Simulation summary

Within PW6B95-D3(BJ)//ωB97X-D3(BJ), the gas-phase protolysis SiCl4 + (CH3)3CNH2 → SiCl3NHC(CH3)3 + HCl is found to have an enthalpy change from reactants to products at 298 K of 8.6 kJ/mol.
Nickel at a substitutional site in c-silicon (charge +1, spin 1/2, about C3v symmetry, nucleus: Si with 1 Ni at 2.28 Å and 3 Si at 2.36 Å, 2.28 Å from the atom with the most spin) was studied in DD-PBE0 on HSE06 geometries (remark: sensitive to the k-mesh), where its net spin within the atom's Voronoi cell equals 0.201 electrons.
Within r²SCAN, an O atom (bonded to 4 In at 2.10 to 2.31 Å) in amorphous In-Ga-Zn-O (In:Ga:Zn = 4:1:1) (defect-free quenched configuration #2) (remark: such values missed their lab check; a learned potential made the glass; the sign means little, as η is near 1) is found to have a NQCC C_Q for ¹⁷O of -2.38 MHz and an EFG asymmetry parameter η of 0.93.
Within BEEF-vdW on rescaled rev-vdW-DF2 geometries, F in place of one Si atom 4.4 Å below the Si-terminated C54-TiSi2(111) surface (axes a < b < c) (remark: the same calculation in rev-vdW-DF2 missed its lab check on pure metals; the clean surface is partly reconstructed) is found to have a reaction energy for substituting F for Si, consuming HF(g) and yielding ½ H2(g) and Si(s) of 2.09 eV.
The removal of one surface atom as PtCl(g) on Cl-covered Pt(110) at a coverage of 6.9 Cl atoms/nm², starting from the clean surface (0.87 nm² supercell) was studied in rev-vdW-DF2//r²SCAN+rVV10 (remark: not checked against measurements; an upper bound), where its lowest removal energy found among the sites, with any ligands supplied by the surface equals 5.17 eV.
Within rev-vdW-DF2, CH2CNH* ⟶ CH2CN* + H* at the Si-terminated (011) facet of IrSi (lattice constants b < a < c) is found to have a length of the breaking N-H bond in the transition state of 1.39 Å, a magnitude of the TS imaginary frequency with the slab atoms held fixed of 1444 cm^-1, a net Bader charge of the adsorbate at the transition state of -0.86 e and a zero-point vibrational energy correction to the forward reaction barrier of -0.19 eV.
Within RPBE//rev-vdW-DF2, CH2CHCHCH2O adsorbed on Rh(211) (remark: the same calculation in rev-vdW-DF2 missed its lab check) is found to have a reaction energy to form it from the gases CH4, H2O and H2 of 4.58 eV.
a TiO2/HfO2 superlattice (anatase structure, (001) orientation) (1 and 1 cation planes in turn, stress-free, space group C2, the ideal anatase cell's axes a ≤ b) was studied in PBEsol (remark: the same calculation in r2SCAN+rVV10 missed its lab check; the cell is polar, so this may be a frozen ferroelectric's response), where its wavenumber of the soft transverse optical phonon polarised along a equals 101 cm^-1, its ω_soft (E ∥ b) equals 101 cm^-1, its frequency of the soft mode polarized along c equals 101 cm^-1, its ratio of the soft-mode dielectric strength to the ionic permittivity along a equals 0.48, its Δε_soft/ε_ion along b equals 0.48 and its Δε_soft/ε_ion along c equals 0.39.